crystal, space group, case, theory, remark, result
Mo1 Rh4 Zr5, "P4/mmm, no. 123", -, HSE12s, -, density of states within about 0.2 eV of the Fermi level 0.643 states/eV per atom
HfTiN2, Pmmn, "(010) surface, 4.4 Å film", GGA-PBEsol, -, density of states within about 0.2 eV of the Fermi level 0.438 states/eV per atom
In2 Zn1 Zr3, "P4/mmm, no. 123", -, vdW-DF-cx, -, density of states within about 0.2 eV of the Fermi level 0.744 states/eV per atom
Cu1 Si1 Sr2(11-20) surface, "R3m, no. 160", film 4.2 angstroms in thickness, r²SCAN, -, density of states within about 0.2 eV of the Fermi level 0.633 states/eV per atom
Ag1 Al4 Cu1(11-20) surface, "P3m1, no. 156", film 5.7 angstroms in thickness, HISS, "doubtful: the cells may differ in a second way, such as a distortion that only some of them made, so their differences needn't come from the stated change", density of states within about 0.2 eV of the Fermi level 0.290 states/eV per atom
Fe1 Pt3 V2, -, "(010) thin film, ~11 Å thick ({110} of the parent tetragonal lattice)", vdW-DF2, not the ground state; doubtful, density of states within about 0.2 eV of the Fermi level 1.076 states/eV per atom; spin polarisation near the Fermi level -26.03 %; largest spin moment on one atom 2.494 μB
Cu1 Ga3 Gd1(100) surface, "I4mm, no. 107", film 6.1 angstroms in thickness, GGA-PBEsol, -, density of states within about 0.2 eV of the Fermi level 0.621 states/eV per atom; spin polarisation near the Fermi level -6.56 %; largest spin moment on one atom 6.997 μB
Co4 Cu1 Pt2, "R-3m, no. 166", -, optB88-vdW, -, density of states within about 0.2 eV of the Fermi level 0.995 states/eV per atom; spin polarisation near the Fermi level -66.13 %; largest spin moment on one atom 1.721 μB
Ir4 Sc3 Ti1, "P4/mmm, no. 123", -, r²SCAN, -, density of states within about 0.2 eV of the Fermi level 0.424 states/eV per atom
Cu1 Ga5 Ti4(110) surface, "P4/m, no. 83", film 17.5 angstroms in thickness, r²SCAN, -, density of states within about 0.2 eV of the Fermi level 0.654 states/eV per atom
Ag1 Mg1 Sr6, -, "(100) thin film, t_film ≈ 9 Å, surface ∥ parent {110}_tet, Cd replacing the outermost Mg", r²SCAN, -, density of states within about 0.2 eV of the Fermi level 1.135 states/eV per atom
Pt1 Rh1 Sc1 Y1(110) surface, "P4mm, no. 99", film 7.0 angstroms in thickness, r2SCAN+SOC, doubtful, density of states within about 0.2 eV of the Fermi level 0.641 states/eV per atom
Ag1 Sc1 Y2(110) surface, "P4/mmm, no. 123", film 4.9 angstroms in thickness, HSE, -, density of states within about 0.2 eV of the Fermi level 0.848 states/eV per atom
In2 Sn1 Sr1 Zn1(100) surface, "I4mm, no. 107", film 9.5 angstroms in thickness, BEEF-vdW, -, density of states within about 0.2 eV of the Fermi level 0.493 states/eV per atom
C6 Hf5 Ta1, -, "(010) thin film, slab thickness ca. 15 Å, Miller indices {110} in the underlying cubic lattice, B substitution at the outermost C positions", HSE, -, density of states within about 0.2 eV of the Fermi level 0.252 states/eV per atom
ordered AlP0.5As0.5(11-20) surface, "R-3m, no. 166", film 9.0 angstroms in thickness, HSE, -, density of states within about 0.2 eV of the Fermi level 0.092 states/eV per atom